Simulation summary

r²SCAN predicts that AgZr$_{6}$N$_{4}$ (Cmcm) has an unscreened Drude ħω_p of 2.89 eV, a minimum unscreened ħω_p over polarizations of 2.54 eV, a lowest plasmon energy ħω_pl of 15.32 eV, a negative of the ratio of the real to the imaginary part of the permittivity at 633 nm of 0.22, a percentage of solar radiation absorbed by an opaque slab of 42 % and a luminous transmittance T$_{lum}$ for a 10 nm thin film of 28 %. r2SCAN+rVV10 predicts that RbLaMgS$_{3}$ (Cmcm) has an electron effective mass along the a axis of 0.57 mₑ, a conduction-band effective mass along b of 1.2 mₑ and an electron effective mass along c of 1.2 mₑ. r²SCAN predicts that Y$_{2}$TiNbGe$_{2}$ (P$\bar{4}$m2) has a largest sphere-integrated spin magnetisation of 0.16 μ_B. r²SCAN predicts that FePd$_{4}$CuGa$_{2}$ (P4/mmm) has a shortest Fe–Pd distance of 2.63 Å, a shortest Pd–Ga distance of 2.63 Å and a shortest Pd–Cu distance of 2.64 Å.